{"formula": "SiH2F2 adsorbed on Ru/Si-terminated CsCl-type RuSi(110)", "xc": "detailed balance with unit sticking on RPBE//rev-vdW-DF2", "remark": "the same calculation in rev-vdW-DF2 missed its lab check on binding energies; some starts fell apart, so it may be short-lived", "log10 of the desorption rate constant in s⁻¹ (200 °C)": 7.0, "log10 of the desorption rate constant in s⁻¹ (300 °C)": 8.7, "log10 of the desorption rate constant in s⁻¹ (400 °C)": 9.9}
{"formula": "diamond (C)", "case": "argon at an interstitial site (Arᵢ)", "xc": "DD-RSH-CAM", "remark": "the carriers may be the host's own; a lower state may be missing; this method missed its lab check on levels", "emission width at 300 K (electron capture at charge +1) [eV]": 0.35}
{"formula": "(2×1)-reconstructed Si₀.₅Ge₀.₅(100) surface with each dimer atom terminated by one fluorine atom", "case": "etch step (*Si)SiF3 → *SiF + SiF2(g) (SiF2 leaving; once the site has reacted with 2 F2), at the Si that starts bonded to F at 1.56, F at 1.58, F at 1.59 and Si at 2.34 Å, whose 1.59 Å bond breaks, whose 2.34 Å bond breaks, 1.22 nm² cell", "xc": "r²SCAN+rVV10", "remark": "may include the relief of strain in an etched pit; one random arrangement of the alloy", "zero-point correction to the reaction energy (to the separated products) [eV]": -0.09}
{"formula": "diamond cubic Si", "sg": "Fd-3m", "case": "interstitial H, net spin 1 μB at charge 0 and 0 μB at charge -1, in a metastable form at charge 0", "xc": "hybrid DFT (HSE06)", "remark": "one charge is never the lowest (negative U)", "mass-weighted displacement ΔQ between the charge states (0/-1) [amu^½ Å]": 1.40, "largest displacement of an atom between the charge states (0/-1) [Å]": 0.25}
{"formula": "scandium- and chlorine-doped TiO₂ anatase (2 Sc in place of titanium and 2 Cl in place of oxygen in 8 formula units)", "case": "lowest arrangement found, stress-free, space group P1, the ideal anatase cell's axes a ≤ b, single domain at 0 K and fixed strain", "xc": "DFT (LDA)", "remark": "the same calculation in r2SCAN+rVV10 missed its lab check", "lowest principal static permittivity": 10.7, "middle principal static permittivity": 31.9, "highest principal static permittivity": 33.8}
{"formula": "bare Cu(111)", "case": "reaction Hf(NMe2)4 → C8H23HfN4* + H* (by C-H scission; Hf(NMe2)4 = tetrakis(dimethylamido)hafnium) at a full inhibitor layer of 1-hexyne (bound by BuCCH → C6H9* + ½ H2; 6.1 per nm²), less one molecule per cell,, 1.48 nm² cell, gas at 10 Pa", "xc": "transition-state theory on r²SCAN+rVV10", "remark": "not checked against measurements; a surface atom is drawn up, over an unknown barrier; from a constrained structure, not a true saddle; the final products' energy is unknown; with estimated vibrations", "log10 of the net rate per site in s⁻¹, ignoring competing reactions (150 °C)": -41.9, "log10 of the net rate per site in s⁻¹, ignoring competing reactions (250 °C)": -35.0, "log10 of the net rate per site in s⁻¹, ignoring competing reactions (350 °C)": -30.2}
{"formula": "third transition state in the aqueous cleavage of the Si-N bond of Si(NHSiH3)(OH)2-NHSiH3 (a cluster model of silicon nitride) by acid hydrolysis with H3O⁺", "case": "3 further explicit waters, etchant at 1 mol/L, associative path; at this point: H transfer", "xc": "ωB97M-V/SMD//B3LYP-D4", "Si-N Wiberg bond order (bond to the leaving group)": 0.62, "intrinsic atomic orbital charge on the central Si [e]": 1.81, "intrinsic atomic orbital charge on the leaving N [e]": -1.07}
{"formula": "Nb on Ti's site in free-standing monolayer TiS3", "xc": "hybrid DFT (HSE06)", "remark": "such values missed their lab check", "transition level above valence band (+1/0) [eV]": 0.40, "transition level below conduction band (+1/0) [eV]": 0.69, "transition level relative to the vacuum level (+1/0) [eV]": -5.36}
{"formula": "conversion of Ir(acac)(CO) to IrH(acac)(OH)(CO) by vapor-phase oxidative addition of H₂O", "case": "acac: acetylacetonate", "xc": "ωB97X-D3(BJ)", "reaction entropy at 298 K and 1 bar [J/(mol K)]": -150.1, "zero-point contribution to the reaction enthalpy [kJ/mol]": 5.1}
{"formula": "amorphous In-Ga-Zn oxide (In:Ga:Zn = 1:4:1)", "case": "O atom (bonded to 2 Ga and 2 Zn; 3.78 Å from the defect) at interstitial H (charge -1; as a hydroxyl; nearest metals Ga at 2.6 Å, In at 2.7 Å, In at 2.8 Å, In at 2.9 Å and Zn at 2.9 Å)", "xc": "DFT (r2SCAN)", "remark": "not checked against measurements; a learned potential made the glass; metals trap two of the electrons, and in HSE06 such forms are almost never as stable as charge +1; includes a lasting rearrangement of the glass; without the cell's charged background, about 0.2 eV higher per unit of positive charge; with the core hole its sign may differ", "initial-state O 1s binding-energy shift (relative to its element's mean in the defect-free film) [eV]": 0.20, "initial-state O 1s binding-energy shift (relative to the same atom without the defect) [eV]": -0.43}
{"formula": "unsupported (101̄0) slab of corundum-type α-Al₂O₃ (space group R3̄c) containing 9 cation layers", "case": "indexed on a 4.8 × 4.8 × 13.0 Å cell, bare", "xc": "one-shot HSE06 on r²SCAN+rVV10 orbitals and geometries", "remark": "not checked against measurements; the k-mesh can miss a band edge", "ionisation energy (mean of both faces) [eV]": 8.08, "electron affinity (mean of both faces) [eV]": 2.53, "calculated band gap (counting any surface states) [eV]": 5.55}
{"formula": "Hf on Mo's site in free-standing monolayer 2H-MoS2", "xc": "rev-vdW-DF2", "most stable charge with Fermi level in mid gap [e]": -1}
{"formula": "O vacancy near the interface of monoclinic HfO₂(001) on amorphous SiO₂", "case": "5.9 Å into the monoclinic HfO2 from interface 2, at a site bonded to 3 Hf", "xc": "DFT (r2SCAN)", "remark": "one site in one model; shallow levels aren't counted", "stable charge with the Fermi level at the VBM of monoclinic HfO2 [e]": 2, "stable charge with the Fermi level at the CBM of monoclinic HfO2 [e]": -1}
{"formula": "abstraction reaction SiH(CH₃)₃ + OH → Si(CH₃)₃ + H₂O in the gas phase", "xc": "PW6B95-D3(BJ)//ωB97X-D3(BJ)", "reaction enthalpy at 298 K [kJ/mol]": -97.5}
{"formula": "Ti–Sn pair (neutral atoms, isolated)", "case": "lowest electronic state found, relative to the separate atoms", "xc": "scalar-relativistic CCSD(T)", "remark": "not checked against measurements", "interaction energy (0.6 Å apart) [eV]": 1041.0, "interaction energy (0.7 Å apart) [eV]": 600.4, "interaction energy (0.8 Å apart) [eV]": 369.2, "interaction energy (0.9 Å apart) [eV]": 238.9, "interaction energy (1 Å apart) [eV]": 159.9, "interaction energy (1.1 Å apart) [eV]": 108.2}
{"formula": "Ta(NtBu)(NEt2)3 adsorbed on TiN(111), with a full layer of O in the places of the next N", "case": "coverage 0.68 per nm², intact", "xc": "rev-vdW-DF2", "remark": "not checked against measurements; an idealized termination; a bond of the surface opens", "adsorption energy (negative if bound) [eV]": -1.82}
{"formula": "gas-phase dissociative electron attachment e⁻ + Sc(MeCp)3 → Sc(MeCp)2 + MeCp⁻", "xc": "ωB97M-V//ωB97X-D3(BJ)", "remark": "not checked against measurements", "thermochemical threshold energy at 0 K [eV]": 1.39}
{"formula": "bare W(110) versus amorphous SiO2 with 4.1 OH per nm²", "case": "initial uptake of dichlorobis(cyclopentadienyl)hafnium after the inhibitor bis(dimethylamino)dimethylsilane (100 Pa; a layer with a one-molecule gap in each cell wherever it stays), precursor at 10 Pa", "xc": "transition-state theory on optB88-vdW//r²SCAN+rVV10 (no better than guessing on published processes)", "remark": "r2SCAN+rVV10 missed its lab check on sticking probabilities; first steps on ideal surfaces, not a film's selectivity; one patch of a glass that a learned potential made; the reference surface relaxed to a lower form; the slab has a lower form; this approach missed its lab check on selectivity; uptake on SiO2 may be too high; uptake on W(110) may be too high", "log10 of the uptake rate on W(110) over that on SiO2 (150 °C)": 7.7}
{"formula": "polar o-phase (Pca21) ZrO₂ (111) film with 5 layers of metal ions and vacuum on both sides", "case": "polar axis c, with 1 × (O replaced by 2 F) on each face per 46 Å² cell", "xc": "PBEsol on r²SCAN+rVV10 geometries", "remark": "not checked against measurements; includes the effect of the field from its faces' net charge; it may have no barrier to the lower form; only metastable", "excess energy per surface area (mean of both faces, relative to the crystal and free HF and H2O at 0 K) [J/m²]": 0.525, "energy relative to the bulk monoclinic (P21/c) phase and free HF and H2O at 0 K [meV per cation]": 202.3, "energy change from the bare film (per O replaced by 2 F, taking up HF and giving off H2O, negative if favorable) [eV]": -2.187}
{"formula": "NO(ads) on clean Ni(111)", "case": "coverage 1.20 per nm², intact", "xc": "rev-vdW-DF2", "shortest bond from adsorbate N to surface Ni [Å]": 1.86}
{"formula": "the reaction CH3NH* → CH3N* + H* on Mo(110)", "xc": "harmonic transition-state theory on r²SCAN+rVV10//rev-vdW-DF2", "remark": "the same calculation in rev-vdW-DF2 missed its lab check on barriers", "log10 of the forward rate constant in s⁻¹ (200 °C)": 10.9, "log10 of the forward rate constant in s⁻¹ (300 °C)": 11.3, "log10 of the forward rate constant in s⁻¹ (400 °C)": 11.6, "log10 of the backward rate constant in s⁻¹ (300 °C, per site at unit coverages)": 0.0}
{"formula": "surface decomposition of CH₃CH₂CH₂CH₂* to CH₃CH₂CH₂CH* + H* on the Al termination of RuAl(100)", "xc": "r²SCAN+rVV10//rev-vdW-DF2", "remark": "the same calculation in rev-vdW-DF2 missed its lab check", "activation barrier from the adsorbed reactant [eV]": 1.91}
{"formula": "Ta substituting for one Ru atom at a depth of 3.0 Å in Ru(101̄0)", "xc": "rev-vdW-DF2", "remark": "this method missed its lab check on pure metals", "substitution energy (Ta taken from solid Ta, Ru returned to solid Ru) [eV]": -0.97, "segregation energy (from the like site 4.6 Å deep, negative if this site is favored) [eV]": -0.22}
{"formula": "Ga1 In1 O4 Zn1", "sg": "P2/m", "case": "tungsten incorporated on the indium sublattice (WIn), with its cations ordered, on the In site with 6 O neighbours at a mean 2.19 Å, net spin 0 μB at charge +3 and 1 μB at charge +2", "xc": "DD-r²SCAN", "remark": "such values missed their lab check", "relaxation energy (charge +3, from the geometry of charge +2) [eV]": 1.17, "Huang Rhys factor (charge +3, from the geometry of charge +2)": 55, "effective phonon energy (charge +3, along the +3/+2 configuration coordinate) [meV]": 18, "relaxation energy (charge +2, from the geometry of charge +3) [eV]": 1.26, "Huang Rhys factor (charge +2, from the geometry of charge +3)": 65, "effective phonon energy (charge +2, along the +3/+2 configuration coordinate) [meV]": 16}
{"formula": "wurtzite Al₀.₆₇Sc₀.₃₃N with 8.33% Y on the cation sublattice", "case": "(0001) film at -3% biaxial strain, one quasi-random Al28Sc16Y4N48 cell", "xc": "r²SCAN+rVV10", "mean Bader charge of Al [e]": 2.49, "mean Bader charge of Sc [e]": 1.86, "mean Bader charge of Y [e]": 1.95, "mean Bader charge of N [e]": -2.24}
{"formula": "the aqueous cleavage of the Si-Si bond of SiH2(OH)-Si(SiH3)(GeH3)2 (a cluster model of SiGe) by HF", "case": "3 further explicit waters, etchant at 1 mol/L, associative path", "xc": "B3LYP-D4/C-PCM", "remark": "this method missed its lab check", "Gibbs energy rise at 25 °C (between the two points that set ωB97M-V's barrier) [kJ/mol]": 82.7}
{"formula": "the reaction Ir(acac)(CO)2(g) + 9/2 CH3OH(g) → Ir(s) + 4 CH3CHO(g) + 7/2 HCHO(g) + H2O(g)", "case": "acac: acetylacetonate", "xc": "rev-vdW-DF2", "remark": "this method missed its lab check, putting depositions too far uphill", "electronic reaction energy [eV]": 3.36, "reaction free energy with each gas at 1 bar (200 °C) [eV]": 0.51, "reaction free energy with each gas at 1 bar (300 °C) [eV]": 0.04, "reaction free energy with each gas at 1 bar (400 °C) [eV]": -0.44}
{"formula": "Rb–Ru pair (neutral atoms, isolated)", "case": "lowest electronic state found, spin-unrestricted", "xc": "scalar-relativistic r²SCAN", "expectation value of S² (2.2 Å apart)": 3.76, "expectation value of S² (2.4 Å apart)": 3.75, "expectation value of S² (2.6 Å apart)": 3.82}
{"formula": "gas-phase dissociative ionization e⁻ + SeH(OiPr) → Se(OiPr)⁺ + H + 2 e⁻", "xc": "ωB97M-V//ωB97X-D3(BJ)", "remark": "not checked against measurements", "thermochemical threshold energy at 0 K [eV]": 11.29}
{"formula": "gaseous Rh(OAc)", "case": "name: (acetato)rhodium", "xc": "r²SCAN-D4//ωB97X-D3(BJ)", "remark": "the singlet is spin-contaminated, so the true gap may differ much", "electronic energy of the singlet relative to the triplet [eV]": 0.33}
{"formula": "bare NiAl(110)", "case": "C atom (bonded to 3 H and C; one of 3 alike) of intact adsorbed GaEt3, coverage 1.08 per nm²", "xc": "r²SCAN ΔSCF on r²SCAN+rVV10 geometries", "remark": "not checked against measurements; at best metastable, as a reacted form is lower", "core-level C 1s binding-energy shift (relative to C bonded to 3 H and C in gaseous GaEt3, after adding the adsorbate-free surface's work function) [eV]": -1.24, "initial-state part of the C 1s shift (relative to C bonded to 3 H and C in gaseous GaEt3, after adding the adsorbate-free surface's work function) [eV]": 0.80, "final-state (screening) part of the C 1s shift (relative to C bonded to 3 H and C in gaseous GaEt3, after adding the adsorbate-free surface's work function) [eV]": -2.04}
{"formula": "[AuCl₂(H₂O)₂]⁺(aq) = [AuCl₂(OH)(H₂O)](aq) + H⁺(aq)", "xc": "LC-ωPBE-D3(BJ)/SMD//B3LYP-D4 with no outer waters and a literature proton hydration energy", "remark": "the same calculation in ωB97M-V/SMD missed its lab check; the method's mean absolute error on like measurements is 4.1 log units", "pKa at 25 °C": -5.4}